Computed values

compound & symmetry & case & theory & remark & result \\
\hline
ferroelectric orthorhombic HfO$_{2}$ & - & lanthanum substitutional on hafnium (LaHf), charge +2, spin 3/2, about C1 symmetry, nucleus: O with 3 Hf at 2.14 to 2.27 Å and 1 O at 2.29 Å, with the most spin & DD-PBE0 on HSE06 geometries & a lower, rearranged state exists; the ground state is unsure; the defect's images may have set the spin's place; the electron may be partly the host's own & isotropic ¹⁷O hyperfine coupling a -17.9 MHz; axial ¹⁷O hyperfine coupling b (A∥ = a + 2b) -30.5 MHz; quadrupole coupling eQVzz/h of ¹⁷O -8.76 MHz; net spin on the atom (in its Voronoi cell) 0.589 electrons \\
α-Al$_{2}$O$_{3}$ & R$\bar{3}$c & iridium at an interstitial site (Ir$_{\mathrm{i}}$), charge -2, spin 1/2, about C1 symmetry, nucleus: O with 4 Al at 1.88 to 2.02 Å, 2.51 Å from the atom with the most spin & HSE06 & a lower, rearranged state exists & principal ¹⁷O hyperfine value (smallest in size) -112 MHz; principal ¹⁷O hyperfine value (middle in size) -112 MHz; principal ¹⁷O hyperfine value (largest in size) -153 MHz; core-polarization part of the isotropic ¹⁷O hyperfine coupling 9.60 MHz \\